| Compound | Space group | Theory | ΔH_f [eV atom⁻¹] |
|---|---|---|---|
| trigonal Ge₂SnC₃ | #156 | MACE-MPA-0 (machine-learned potential) | 0.62 |